DFT results

rev-vdW-DF2 predicts that a neutral native scandium interstitial in Sc6As3PS2 (C2/m, no. 12) (36-atom supercell, referenced to the pure elements) (remark: doubtful: it includes the strain energy of another functional's geometry) has a formation energy of 4.1 eV.
HSE predicts that a neutral platinum antisite on the silicon site (site 2 of 3) in La2Pt3InSi4 (P-4m2, no. 115) (30-atom supercell, referenced to the pure elements) (remark: doubtful: it includes the strain energy of another functional's geometry) has a formation energy of 1.1 eV.